At the PBEsol level, the Σ19 (532)[-111] symmetric tilt grain boundary in diamond-cubic Si (remark: not checked against measurements) shows a grain boundary energy of 0.748 J/m².
According to r2SCAN, an O atom (bonded to 1 Ga and 2 Zn at 1.82 to 1.92 Å) in amorphous InGaZnO4 of low density (5.53 g/cm³) (defect-free, quenched sample 6) (remark: such values missed their lab check; a learned potential made the glass) has a quadrupole coupling C_Q of ¹⁷O of -4.42 MHz and a field-gradient asymmetry η of 0.78.
According to rev-vdW-DF2, the reaction CH3CCH* → CH2CCH* + H* on Mo(321) has a C-H distance in the transition state (breaking bond) of 1.56 Å, a magnitude of the transition state's imaginary frequency (rigid slab) of 1027 cm-1, a net Bader charge on the adsorbate in the transition state of -1.29 e and a zero-point correction to the forward barrier of -0.14 eV.
According to optB88-vdW//r2SCAN+rVV10, the reaction Cl* + BuSH → SBu* + HCl (BuSH = butanethiol) on α-cristobalite SiO₂(101) surface with 4.9 Cl atoms per nm² (1.63 nm² surface unit cell) (remark: r2SCAN+rVV10 missed its lab check on barriers) has an activation barrier (from the adsorbed state) of 1.42 eV and a transition-state energy (relative to the separated reactants) of 0.86 eV.
According to rev-vdW-DF2, the band of the bend of OH bonded to Al (mixed with the Al-O stretch of OH bonded to Al; torsion of OH2 bonded to Al; the lower in wavenumber of 2 such; 7 modes per cell) on AlN(0001) covered by 3/4 ML OH + 1/4 ML H₂O at Al atop sites (1.0 nm² supercell) (remark: not checked against measurements; the slab has an unscreened polarization field) has an infrared intensity (per cell, field normal to the surface) of 300 km/mol.
At the r2SCAN ΔSCF on r2SCAN+rVV10 geometries level, a C atom (in a molecule with no bond to the surface; bonded to 3 H and C) of intact adsorbed acetic acid on hydroxyl-terminated α-Al₂O₃(0001) at a bridging OH coverage of 15.3 nm⁻² (surface coverage 0.73 nm⁻²) shows a core-level C 1s binding energy (from the vacuum level of the adsorbate-free surface, calibrated to one measured line) of 290.40 eV.
At the PBEsol level, the band of the Hf-F stretch of F bonded to two Hf (mixed with the skeletal bend at Hf bonded to four F and three O; 2 modes per cell) on amorphous HfO₂ with 6.7 F atoms/nm² (1.2 nm² supercell) (remark: not checked against measurements; one small patch, and a learned potential made the glass; less sure, as it couples to atoms that were held; rough, from few k-points) shows an infrared intensity (per cell, summed over both in-plane directions) of 55 km/mol.
According to r2SCAN+rVV10//rev-vdW-DF2, the reaction MoCp2* → Mo(cyclo[CCHCHCHCH])(Cp)* + H* on Si-terminated tetragonal MoSi2(112) (remark: the same calculation in rev-vdW-DF2 missed its lab check; the barrier may be too low, as DFT didn't follow the whole path) has an activation barrier from the adsorbed reactant of 1.44 eV.
According to r2SCAN, a N–H defect pair (N_Se–Hᵢ) in 2H-WSe₂ (space group #194) (2H polytype, at the measured lattice, charge 0, C3v symmetry, local vibrational mode: the 4th highest of 5, 2-fold degenerate) has a share of the mode's kinetic energy (on the defect's N) of 0.87 and a share of the mode's kinetic energy (on the defect's H) of 0.09.
At the PBEsol level, the Σ59 (7-13)[11-2] symmetric tilt grain boundary in rock-salt TiN (remark: not checked against measurements) shows a grain boundary energy of 2.514 J/m².
At the r2SCAN+rVV10 level, a freestanding (101)-oriented ZrO₂ thin film 8 cation layers thick, cut from the ferroelectric orthorhombic Pca2_1 phase (c-axis polarization, per 37 Å² cell: 1 extra F⁻ on the positive side, 1 extra H⁺ on the negative side) (remark: not checked against measurements) shows a polar displacement in the film's middle as a share of the bulk's (along the bulk's direction) of 113 %, a polar displacement of the cations relative to the anions in the film's middle (in-plane magnitude) of 0.227 Å and a polar displacement of the cations relative to the anions in the film's middle (toward the positive face) of 0.234 Å.
At the PBEsol on rescaled r2SCAN geometries level, a freestanding (0001) thin film (t = 0.64 nm) of Ru (space group #194) (3 layers of atoms, upper face decorated with ordered hydrogen adatoms (7.9 nm⁻²), J ∥ [11-20], T = 300 K) (remark: not checked against measurements) shows a ballistic conductance per width of 11.8 G₀/nm, a ballistic conductance per cross-sectional area of 1.43 ×10¹⁵ S/m², a ratio to the bulk's ballistic conductance per area of 0.975, a ratio to the bulk's conductivity (at the same constant relaxation time) of 0.755 and a ratio to the clean film's ballistic conductance (along the same crystal direction) of 0.865.
At the harmonic transition-state theory on r2SCAN+rVV10//rev-vdW-DF2 level, NCCN(ads) → CCN(ads) + N(ads) on the Rh(211) surface (remark: the same calculation in rev-vdW-DF2 missed its lab check on barriers; the slab's lower magnetic state isn't used) shows a log10 of the forward rate constant in s⁻¹ (200 °C) of 1.8, a log10 of the forward rate constant in s⁻¹ (300 °C) of 3.9, a log10 of the forward rate constant in s⁻¹ (400 °C) of 5.4 and a log10 of the backward rate constant in s⁻¹ (300 °C, per site at unit coverages) of -3.6.
At the LDA on r2SCAN geometries level, the intrinsic stacking fault (ISF) on (111) in InP (space group #216) (3% out-of-plane compression, with work against the resulting constant stress counted in the energy) shows a step in an electron's potential energy across the fault (going towards the cation face) of 0.021 eV.
According to ωB97M-V//ωB97X-D3(BJ), gaseous YS (name: yttrium monosulfide) has a Y 5s share of the orbital emptied by vertical ionization of 82 %, a Y 4d share of the orbital emptied by vertical ionization of 6 %, a share of the orbital emptied by vertical ionization that lies outside the free atoms' occupied shells of 9 % and a root-mean-square radius of the orbital emptied by vertical ionization of 2.1 Å.
At the harmonic transition-state theory on optB88-vdW//rev-vdW-DF2 level, the CuCl(a) → Cu(a) + Cl(a) dissociation step on the Al-terminated (001) facet of θ-CuAl₂ (remark: the same calculation in rev-vdW-DF2 missed its lab check on barriers; the surface itself rearranges; no saddle, as the path falls straight to the products) shows a log10 of the forward rate constant in s⁻¹ (200 °C) of 10.8, a log10 of the forward rate constant in s⁻¹ (300 °C) of 11.1, a log10 of the forward rate constant in s⁻¹ (400 °C) of 11.3, a log10 of the backward rate constant in s⁻¹ (300 °C, per site at unit coverages) of 10.5 and a log10 of the reaction probability per collision from the gas (300 °C) of 0.0.